Calculated properties

According to r²SCAN, interstitial F in amorphous InGaZnO₄ (cooling rate of 270 × 10¹² K/s) (site of a threefold-coordinated fluoride anion at charge -1, F bound to Zn at 2.09 Å and In at 2.17 and 2.23 Å, EF at the bottom of the conduction band, with respect to ½F₂) (remark: a learned potential made the glass; not checked against measurements; one site in one model; includes a lasting rearrangement of the glass) has a ΔEf (charge -1) of -3.57 eV.